DFT results

formula & functional & remark & log10 of an upper bound on the high-pressure rate constant in s⁻¹ (200 °C) & log10 of an upper bound on the high-pressure rate constant in s⁻¹ (300 °C) & log10 of an upper bound on the high-pressure rate constant in s⁻¹ (400 °C) \\
\hline
gas-phase reaction MnCp(CO)2(NMe3) → MnCp(CO)(NMe3) + CO & a collision-limit estimate on ωB97M(2)//PBE0-D3(BJ) & not checked against measurements; far from the other functionals; a ground state's spin is unsure & -8.9 & -3.9 & -0.4 \\
gas-phase reaction AlH3(NHMe2) → AlH3 + HNMe2 & a collision-limit estimate on CCSD(T)//PBE0-D3(BJ) & not checked against measurements & 2.5 & 5.1 & 6.9 \\